Computed values

HSE06 hybrid DFT run on cubic Y2O3 (Ia-3), Hf on Y's site next to interstitial H finished: association energy (Fermi level at the host's own trapped hole's level, energy released on pairing) = -0.31 eV, association energy (EF = Ev + Eg/2, energy released on pairing) = -0.31 eV, association energy (n-type limit, EF = Ec, energy released on pairing) = -0.02 eV, association energy (neutral pair from neutral constituents, energy released on pairing) = 3.71 eV
HSE06 hybrid DFT run on diamond cubic Si (Fd-3m), Pt on Si's site next to Zn on Si's site finished: association energy ((Pt(Si)–Zn(Si))⁰ formed from Pt(Si)⁺ + Zn(Si)⁻, energy released on pairing) = 1.90 eV, association energy ((Pt(Si)–Zn(Si))⁻ formed from Pt(Si)⁰ + Zn(Si)⁻, energy released on pairing) = 1.34 eV